Calculated properties

Formula  Symmetry  Case  Theory  Remark  Result
Si nitride Si-N bond cleavage by F⁻ (Si(NH<sub>2</sub>)<sub>2</sub>(OH)-NH<sub>2</sub> cluster, water as solvent)  -  3 further explicit waters, etchant at 1 mol/L, associative path  ωB97M-V/C-PCM//B3LYP-D4  this method missed its lab check; ωB97M-V's Si-N barriers are far below those from measured etch rates  Δ‡G at 25 °C (greatest increase from the reactants or any preceding local minimum) 64.8 kJ mol⁻¹; log10 of the reaction rate per bond in 1/s from the Eyring equation at 25 °C with 1 M etchant 1.4
hydroxylated m-ZrO<sub>2</sub>(-111), bridging OH coverage 4.5 nm⁻²  -  reaction C4H10O3P* + H2O → BuPO3H2 + OH* at a full inhibitor layer of butylphosphonic acid (bound by BuPO3H2 + OH* → PC4H10O3* + H2O; 4.5 per nm²), 1.33 nm² cell, gas at 10 Pa  transition-state theory on rev-vdW-DF2//r2SCAN+rVV10  r2SCAN+rVV10 missed its lab check on layers' densities and losses; a higher saddle may lie on the way; the reference surface relaxed to a lower form  Arrhenius activation energy of the reaction from the adsorbed state at 250 °C 0.62 eV; log10 k<sub>fwd</sub> (k<sub>fwd</sub> in s⁻¹, adsorbed reactant) at 250 °C 6.0; log10 of the reaction probability per impingement at T = 250 °C -11.0
N-terminated ε-TaN(10-11) with an adsorbed layer of N(CH<sub>3</sub>)<sub>2</sub>  -  1.12 nm² cell  rev-vdW-DF2  not checked against measurements; a forced packing, past saturation  integral formation energy per adsorbate at 6.3 nm⁻² coverage, vs. CH<sub>4</sub>(g), NH<sub>3</sub>(g) and H<sub>2</sub>(g) 1.08 eV; integral formation energy per adsorbate at 7.1 nm⁻² coverage, vs. CH<sub>4</sub>(g), NH<sub>3</sub>(g) and H<sub>2</sub>(g) 1.56 eV
fragmentation of an isolated SiCl<sub>3</sub>(NiPr<sub>2</sub>) molecule into SiCl<sub>3</sub>⁻ and NiPr<sub>2</sub> upon electron attachment  -  -  B2GP-PLYP-D3(BJ)//ωB97X-D3(BJ)  not checked against measurements  thermodynamic energy threshold E<sub>thr</sub> at 0 K 1.28 eV
amorphous multicomponent oxide with In, Ga and Zn cations in a mole ratio of 5:1:3  -  O vacancy (charge +1; the missing O was bonded to 3 In and 1 Zn; nearest metals In at 1.9 Å, In at 2.1 Å, In at 2.7 Å, Zn at 2.7 Å and In at 3.6 Å)  LAK on r2SCAN geometries  not checked against measurements; a learned potential made the glass; it may ionize in a larger cell; this form is never the stable one in HSE06  standard deviation of the complete electron paramagnetic resonance line shape from hyperfine coupling to indium, gallium and hydrogen nuclei 251.4 mT; square root of the second central moment of the full EPR spectrum due to In, Ga and H hyperfine interactions without the nucleus contributing most 42.5 mT; spin-density participation ratio normalised to a cell of about 170 atoms 0.052
gas-phase dissociative ionization e⁻ + Al(C5Me5)Me → AlMe + C5Me5⁺ + 2 e⁻  -  -  r2SCAN-D4//ωB97X-D3(BJ)  not checked against measurements  thermodynamic energy threshold E<sub>thr</sub> at 0 K 8.63 eV
H interstitial in amorphous InGaZnO<sub>4</sub>  -  charge -1, with H bonded to Ga at 1.76 Å, In at 1.97 Å, and 2.47 Å from the nearest O  r²SCAN  a learned potential made the glass; this method's wavenumbers just missed their lab check  highest hydrogen mode frequency, harmonic 1391 1/cm; Bader charge of the hydrogen atom -0.49 e
dimerized Si(100) (2×1) with a monolayer of Cl, one on each dimer atom  -  O atom (in C3H6O2; bonded to C, and to Si of the surface) of reacted EtCOOH (inserted into a surface Si-Si bond), coverage 0.85 per nm²  PBEsol ΔSCF on r2SCAN+rVV10 geometries  not checked against measurements; other products may be lower  core-level O 1s binding-energy shift (relative to O bonded to C in gaseous EtCOOH) -0.91 eV
polar orthorhombic (Pca21) Hf0.5Zr0.5O2 with uncompensated vacancies on 1.56% of the O sites  -  stress-free, one quasi-random Hf16Zr16O63 cell  PBEsol  not checked against measurements  Hill average of the bulk modulus, K<sub>H</sub> 210 GPa; shear modulus G (VRH) 107 GPa
homogeneous gas-phase ligand metathesis ZrF<sub>4</sub> + SiH<sub>3</sub>N(CH<sub>3</sub>)<sub>2</sub> → Zr(N(CH<sub>3</sub>)<sub>2</sub>)F<sub>3</sub> + SiH<sub>3</sub>F  -  -  collision-limit rate theory on PW6B95-D3(BJ)//ωB97X-D3(BJ)  not checked against measurements; no saddle was found, and the real rate may be far lower; a second search found a slower path, over a saddle  base-10 logarithm of an upper limit to the limiting high-pressure rate constant k<sub>∞</sub> in cm³ molecule⁻¹ s⁻¹ at 100 °C -11.9; base-10 logarithm of an upper limit to the limiting high-pressure rate constant k<sub>∞</sub> in cm³ molecule⁻¹ s⁻¹ at 200 °C -11.3; base-10 logarithm of an upper limit to the limiting high-pressure rate constant k<sub>∞</sub> in cm³ molecule⁻¹ s⁻¹ at 300 °C -11.0; base-10 logarithm of an upper limit to the limiting high-pressure rate constant k<sub>∞</sub> in cm³ molecule⁻¹ s⁻¹ at 400 °C -10.7
aqueous [Au(C2H3O2)(H2O)]  -  linear, singlet, ligand bound by 1 carboxyl O; ligand, in any protonation state: acetate  ωB97M-V/SMD//B3LYP-D4 with 12 explicit outer waters  -  net IAO charge on the outer-sphere waters 0.02 e
amorphous Al<sub>2</sub>O<sub>3</sub> with 7.2 F/nm²  -  reaction Al(C2H5)* + 2 F* → Al vacancy + AlF2(C2H5)(g) at a top Al atom (originally bonded to 2 O and 2 F), 1.11 nm² cell  HSE06-D3(BJ)//r2SCAN+rVV10  not checked against measurements; one patch of a glass that a learned potential made; the surface is metastable, as it has a lower form  etch product desorption energy 3.16 eV
amorphous gallium-zinc oxide (2:1 Ga:Zn)  -  O atom (bonded to 2 Ga and 1 Zn; 2.93 Å from the defect) at interstitial H (charge -1; as H on metal; nearest metals Zn at 1.7 Å, Zn at 1.8 Å, Zn at 1.9 Å, Ga at 3.1 Å and Ga at 3.5 Å)  HSE06 on r2SCAN geometries  such values missed their lab check; a learned potential made the glass; usually not the lowest form at this charge; includes a lasting rearrangement of the glass  C_Q (e²qQ/h) of ¹⁷O 5.65 MHz
extra zinc atom in a borosilicate glass with four B to 15 Si atoms  -  charge 0, mean over cells' lowest sites  HSE06 on r2SCAN geometries  not checked against measurements; the glass is a bond-switching model  E<sub>sol</sub> vs. isolated Zn atom 0.02 eV
Zr (zirconium)  P6<sub>3</sub>/mmc  interstitial ruthenium (Ru<sub>i</sub>) diffusion  optB86b-vdW on r2SCAN geometries  the same calculation in r2SCAN missed its lab check  height of the highest saddle point above the substitutional configuration of the diffusing atom 0.95 eV
amorphous In-Ga-Zn oxide (In:Ga:Zn = 2:1:1)  -  O atom (bonded to 1 In and 2 Ga at 1.81 to 2.16 Å), defect-free, quenched sample 2  HSE06 on r2SCAN geometries  such values missed their lab check; a learned potential made the glass  C_Q (e²qQ/h) of ¹⁷O -5.07 MHz
thermal ABC-type ALD of MoSi<sub>2</sub> (A = Mo(PF<sub>3</sub>)<sub>6</sub>, B = SiHCl<sub>3</sub>, C = H<sub>2</sub>) on Si-terminated tetragonal MoSi<sub>2</sub>(112)  -  doses: 10 Pa for 2 s then 100 Pa for 10 s then 100 Pa for 10 s, with 5 s purges  a mean-field microkinetic model on optB88-vdW//rev-vdW-DF2 (worse than guessing on published processes)  this model missed its lab check; no growth of MoSi2; that may be false, as this functional puts deposition too far uphill  net growth per cycle (GPC) of Mo at 400 °C 0.00 atoms/nm²; net growth per cycle (GPC) of Si at 400 °C 0.00 atoms/nm²
the gas-phase protolysis Zn(C2H5)2 + HI → Zn(C2H5)I + C2H6  -  -  CCSD(T)//ωB97X-D3(BJ)  the same calculation in ωB97M-V missed its lab check on activation energies; its basis overbinds saddles with such heavy atoms, so the barrier is probably too low  enthalpy barrier at 298 K with respect to the free reactants on the singlet potential energy surface 13.8 kJ mol⁻¹
gaseous ScS⁻  -  singlet, anion of: scandium monosulfide  ωB97X-D3(BJ)  -  E<sub>ZPE</sub> 0.034 eV; harmonic vibrational frequency 555 1/cm
R-type MoS<sub>2</sub> homobilayer midway between the AbA BcB and AbA CaC registries  -  under a vertical pressure of 1 GPa, sites lettered from the bottom, anions in capitals  r2SCAN+rVV10  not checked against measurements  GSFE (enthalpy) w.r.t. AbA BcB stacking 20.11 meV per unit cell; vertical distance between the nearest atomic planes of adjacent layers 3.093 angstrom
single Ar atom on a pristine freestanding 1H-WS<sub>2</sub> monolayer  -  in its physisorption well  HSE06-D3(BJ) on r2SCAN+rVV10 geometries  -  calculated Γ-point band gap (81-atom sheet supercell) 2.32 eV
crystalline InGaZnO<sub>4</sub> (R3m) at a substitutional W doping level of 3.1×10²¹/cm³ (Ga-site fraction 25%)  -  crystal with Ga and Zn in separate layers, periodic array of neutral dopants, at the undoped r2SCAN lattice, site symmetry m, no spin-orbit coupling  TASK on r2SCAN geometries  not checked against measurements; another form is close in energy, and other methods may prefer it; dopant states pin the Fermi level, so the carrier count is an estimate  mean energy of the second-lowest majority-spin W d level in the conduction band (above the valence band edge) 3.32 eV; bottom of the second-lowest majority-spin W d level in the conduction band (above the valence band edge) 3.24 eV; top of the second-lowest majority-spin W d level in the conduction band (above the valence band edge) 3.38 eV; filling of the second-lowest majority-spin W d level in the conduction band 94 %; share on W of the second-lowest majority-spin W d level in the conduction band 72 %
gas-phase reaction HfI4 + HOSiH2OSiH2OH → Hf(OSiH2OSiH2OH)I3 + HI  -  second reactant: a molecular model of a pair of neighbouring silanols; surface modeled: silica  ωB97X-D3(BJ)  the new group bends back onto the metal, which a surface may not allow  newly formed Hf–O bond distance in product 1 1.92 angstrom; Mayer bond order of the new Hf-O bond in the first product 1.08; charge on Hf in the first product from Hirshfeld population analysis 0.54 e
initially clean NiSi(010) (Pnma setting, b the shortest axis) after adsorption of 0.9 I/nm²  -  1.13 nm² cell  r2SCAN+rVV10  the starting surface has a lower form  WF 4.91 eV; Φ(modified) − Φ(unmodified) 0.12 eV
Li and P co-doped wurtzite GaN (4.17% and 4.17% of cation sites, respectively)  -  stress-free, one quasi-random Ga44Li2P2N48 cell  r2SCAN+rVV10  -  effective coordination of N atoms 3.8; average bond distance of N to its bonded neighbors 1.917 angstrom
the gas-phase ion-pair formation e⁻ + SiH3(dmp) → SiH2(dmp)⁺ + H⁻ + e⁻  -  dmp: 3-dimethylaminopropyl  CCSD(T)//ωB97X-D3(BJ)  not checked against measurements  thermodynamic energy threshold E<sub>thr</sub> at 0 K 7.25 eV
TiN (titanium(III) nitride)  -  V<sub>N</sub>-mediated As<sub>N</sub> diffusion, path: the lowest for long-range travel  r²SCAN  not checked against measurements  migration energy barrier 3.55 eV
gaseous BCl3(OMe2)  -  name: trichloro(dimethyl ether)boron  binary-encounter-Bethe (BEB) theory on Hartree-Fock orbitals with an ωB97M-V threshold  not checked against measurements  σ<sub>max</sub> (total electron-impact ionization) 17.7 Å²; electron energy E<sub>max</sub> at peak ionization cross section 75 eV
gaseous Fe(CO)3(NMe3)⁺  -  quartet, cation of: tricarbonyl(trimethylamine)iron  ωB97M-V//ωB97X-D3(BJ)  a ground state's spin is unsure  ΔE<sub>el</sub>(quartet → doublet) 0.26 eV
amorphous In-Zn oxide (In:Zn = 1:1)  -  O atom (bonded to 2 In and 2 Zn; 3.98 Å from the defect) at interstitial H (charge -1; as H on metal; nearest metals In at 2.0 Å, In at 2.0 Å, Zn at 2.8 Å, In at 2.9 Å and In at 3.8 Å)  r²SCAN  not checked against measurements; a learned potential made the glass; usually not the lowest form at this charge; without the cell's charged background, about 0.2 eV higher per unit of positive charge; with the core hole its sign may differ  initial-state O 1s core-level binding energy shift relative to the O average in the defect-free film -0.02 eV; O 1s binding energy shift in the initial-state approximation, relative to the same atom without the defect -0.30 eV
the gas-phase dissociative ionization e⁻ + Mg(NH2)(NEt2) → Mg(NH2) + NEt2⁺ (rearranged) + 2 e⁻  -  -  r2SCAN-D4//ωB97X-D3(BJ)  not checked against measurements  thermodynamic energy threshold E<sub>thr</sub> at 0 K 8.03 eV
fcc Rh Σ99 [1-10](771) symmetric tilt grain boundary  -  -  PBEsol  the same calculation in r2SCAN missed its lab check; a lower structure may exist; may depend on the cell's size  GB energy 1.245 J/m2